First-principles data

a CuInP2S6-type monolayer of CuInP2Se6 at the transition state of uniform reversal with its dipole opposite to the polar form's, the polar form is taken with its dipole pointing up, in an applied vertical field D/ε0, positive upward, atoms held fixed; r2SCAN+rVV10 (remark: not checked against measurements); energy relative to its polar form at -2 V/nm 100.78 meV per 10-atom cell; energy relative to its polar form at -1 V/nm 107.91 meV per 10-atom cell; energy relative to its polar form at -0.4 V/nm 112.27 meV per 10-atom cell; energy relative to its polar form at 0 V/nm 115.20 meV per 10-atom cell; energy relative to its polar form at 0.4 V/nm 118.17 meV per 10-atom cell; energy relative to its polar form at 1 V/nm 122.65 meV per 10-atom cell